Calculated properties

formula	symmetry	system	theory	remark	result
cubic InCuNi4	F-43m, no. 216	-	LDA	-	density of states within about 0.2 eV of the Fermi level 0.910 states/eV per atom
rhombohedral Ag6Au	R-3m, no. 166	at p = 2.5 GPa	LDA	-	density of states within about 0.2 eV of the Fermi level 0.274 states/eV per atom
rhombohedral Rh3IrCaSr	R3m, no. 160	under biaxial strain of +3% in the (11-20) plane, other dimensions fixed	vdW-DF	-	density of states within about 0.2 eV of the Fermi level 1.125 states/eV per atom
trigonal Al2Ag2MgCa	P-3m1, no. 164	-	PBEsol	-	density of states within about 0.2 eV of the Fermi level 0.425 states/eV per atom
rhombohedral MoV4	R-3m, no. 166	-	LDA	-	density of states within about 0.2 eV of the Fermi level 1.393 states/eV per atom
tetragonal CrSrO2	P4/mmm, no. 123	lattice fixed to that of SrCuO2	optB88-vdW	-	density of states within about 0.2 eV of the Fermi level 0.749 states/eV per atom; mean Fermi velocity 2.073 10⁵ m/s; spin polarisation near the Fermi level 76.73 %; largest spin moment on one atom 2.753 μB
rhombohedral PtRb4As2	R-3m, no. 166	at p = 6 GPa	vdW-DF3-opt2	-	density of states within about 0.2 eV of the Fermi level 0.829 states/eV per atom
monoclinic NbHfS4	P2/m, no. 10	-	rVV10	-	density of states within about 0.2 eV of the Fermi level 0.442 states/eV per atom
hexagonal Mn2CSb	P6_3/mmc, no. 194	-	AM05	-	density of states within about 0.2 eV of the Fermi level 0.902 states/eV per atom; spin polarisation near the Fermi level -33.00 %; largest spin moment on one atom 1.943 μB
B2 FeSi	-	-	HSE06	doubtful: the k-mesh, or the interpolation on it, may be too coarse	density of states within about 0.2 eV of the Fermi level 0.046 states/eV per atom
tetragonal ordered In0.5Ga0.5Sb	P-4m2, no. 115	-	WC	-	density of states within about 0.2 eV of the Fermi level 0.395 states/eV per atom; mean Fermi velocity 10.02 10⁵ m/s
rhombohedral Al4CuNi2	R-3m, no. 166	-	HSE06	-	density of states within about 0.2 eV of the Fermi level 0.374 states/eV per atom
trigonal Sn3S4Te2	P3m1, no. 156	-	LDA	-	density of states within about 0.2 eV of the Fermi level 0.264 states/eV per atom
NiCu3O6	Cmmm	-	r²SCAN	-	density of states within about 0.2 eV of the Fermi level 0.246 states/eV per atom; spin polarisation near the Fermi level -19.17 %; largest spin moment on one atom 0.950 μB
orthorhombic Al5CuFeLa	Imm2, no. 44	shear strain of +2.25% between the [001] and [010] directions	optB88-vdW	-	density of states within about 0.2 eV of the Fermi level 0.522 states/eV per atom; energy relative to the unstrained cell 1.353 meV/atom; shear stress 1.086 GPa
trigonal WTa2S2Se4	P3m1, no. 156	-	OFR2	-	density of states within about 0.2 eV of the Fermi level 0.537 states/eV per atom